CrTe3 (P-1) by r2SCAN+D4 -> net magnetization 0.0 μB/atom
hexagonal Cs₂Co₃Sb₃ (#193) by r2SCAN+rVV10 -> calculated band gap 0.0 eV